First-principles data

Task: estimate the r2SCAN on HSE06 geometries result for the C–C complex (C_N–C_N) in wurtzite aluminium nitride (charge +1, spin 1/2, about Cs symmetry, nucleus: N with 4 Al at 1.88 to 1.90 Å, 3.23 Å from the atom with the most spin, mean of 2 alike) (remark: this charge is never the stable one).
Answer: ¹⁴N quadrupole coupling constant e²qQ/h -0.34 MHz and Voronoi atomic spin population ρ 0.022 electrons